Simulation summary

## Cs2Au2HfSe3S (P1), in the Cs2Ag2HfSe3S lattice
PBEsol results
theoretical band gap: 1.06 eV

## Al5P2AsBi2 (I-4m2), in the Al5P2AsSb2 lattice
GW (G0W0@r²SCAN) results
theoretical smallest direct gap: 1.062 eV

## MnF2Cl2 (P2/c), at 4.5 gigapascals
PBEsol+DMFT results
largest lasting moment of a d shell in the paramagnet: 3.014 μB
largest instantaneous moment of a d shell: 3.195 μB

## Pt6AuBi (Fm-3m)
PET-OMat-S (machine-learned potential) results
remark: without LO-TO splitting
highest zone-center phonon frequency: 158 cm⁻¹

## Zn2Hg2SeTe3 (P3m1), under biaxial strain of -1.6% in the (10-10) plane
HSE06 results
theoretical band gap: 0.37 eV

## HfPdAgAl (F-43m)
HSE06 results
lowest optical phonon at the zone centre (negative if imaginary): 97.76 cm⁻¹

## Cs2PbI4 (C2/m)
PBEsol results
formation energy: -1.34 eV per atom

## CaRhAl4Si2 (P4/mmm), in the SrRhAl4Si2 lattice
HSE06 results
density of states within about 0.2 eV of the Fermi level: 0.174 states/eV per atom

## SnSSe (I4_1md), +0.5% uniaxial deformation along [110]
PBEsol results
energy relative to the unstrained cell: 0.084 meV/atom
uniaxial stress, positive in tension: 0.219 GPa

## Sr2YAgSe4 (P2/m)
r2SCAN results
lowest optical phonon at the zone centre (negative if imaginary): 23.13 cm⁻¹
mean electronic relative permittivity: 6.048
long-wavelength refractive index (mean over directions): 2.459

## Mg4Pd3In (P4/mmm)
vdW-DF-C09 results
volume: 17.1 Å³ per atom

## GeSn3Te3Se (Amm2)
HISS results
volume: 30.4 Å³ per atom

## Y6MoO12 (R-3), [11-20], [1-100] shear strain component = +4.5%
PBEsol results
lowest optical phonon at the zone centre (negative if imaginary): 104.0 cm⁻¹
mean electronic relative permittivity: 4.919
long-wavelength refractive index (mean over directions): 2.218

## InHCl (I4/mmm), at 2 gigapascals
PET-OMAD-S (machine-learned potential) results
volume: 20.2 Å³ per atom

## TaNiGe (P-6m2)
WC results
remark: doubtful: it includes the strain energy of another functional's geometry
formation energy: -0.32 eV per atom

## HfZrMoAu (P4mm), in the HfZrMoRh lattice
WC results
density of states within about 0.2 eV of the Fermi level: 0.758 states/eV per atom
mean Fermi velocity: 4.278 10⁵ m/s

## CsLi2AsBr6 (R-3)
SCAN0 results
theoretical smallest direct gap: 4.848 eV

## Sn2PtSSe5 (P3m1)
r²SCAN+rVV10 results
hole mass (harmonic mean over directions): 1.056 m_e

## NiAl4 (I4/mmm)
MS1 results
volume: 14.6 Å³ per atom

## wurtzite beryllium oxide, under biaxial strain of -1.5% in the (11-20) plane
HSE06+BSE results
binding energy of the lowest direct exciton: 0.667 eV
energy of the lowest bright exciton: 9.073 eV
refractive index at 589 nm with excitons: 1.789
observed: unstrained BeO (wurtzite, P63mc): exciton binding energy 175 meV, refractive index 1.73 (at 589 nm, 293 K)

## titanium orthosilicate (TiSiO4) (I-4m2)
rigid-ion Morse (force field) results
remark: without LO-TO splitting
highest zone-center phonon frequency: 851 cm⁻¹

## Zr5VC6 (P-3m1)
PBEsol+DMFT results
theoretical band gap: 0.00 eV

## BaCdPH (P6_3mc)
PET-OMat-S+D3(BJ) (machine-learned potential) results
formation energy: -0.62 eV per atom

## RbFeSe2 (C2/c), +1.6% biaxial strain in the (010) plane
PBEsol results
highest zone-centre vibration of the computed cell: 302.1 cm⁻¹
largest spin moment on one atom: 2.803 μB
energy relative to the unstrained cell: 2.403 meV/atom
mean in-plane stress, positive in tension: 0.840 GPa
observed: unstrained RbFeSe2 (C2/c): ordered moment 2.66 μB (for Fe, moment perpendicular to chain)

## Zr2ZnIn (I4/mmm)
r2SCAN results
resistivity from phonons at 300 K (in the basal plane): 22.22 μΩ cm
resistivity from phonons at 300 K (along c): 57.84 μΩ cm
electron-phonon coupling constant λ: 0.465
electrons' mean free path at 300 K: 5.079 nm

## Cu2CrS4 (P-42m), -1% biaxial strain in the (001) plane
LDA results
remark: without LO-TO splitting
highest zone-center phonon frequency: 498 cm⁻¹

## Al4GaP4As (Imm2)
r2SCAN results
volume: 20.9 Å³ per atom

## PbSi4C5 (P3m1)
TPSSh results
theoretical smallest direct gap: 1.627 eV

## Ag2CdSiS2Te2 (Fmm2)
LDA results
volume: 25.3 Å³ per atom

## SrSn2Br5Cl (Cm)
r2SCAN results
density: 4.094 g/cm³
mean distance to the nearest neighbour: 2.909 Å
lattice constant a: 18.09 Å
lattice constant b: 4.477 Å
lattice constant c: 7.621 Å
β of the conventional cell: 92.14 °

## CaMg2PdPt (Cmcm)
HSEsol results
volume: 20.3 Å³ per atom

## Zr2TiSSe5 (Cm), at 2 GPa
r²SCAN+D3(BJ)-ATM results
volume: 22.8 Å³ per atom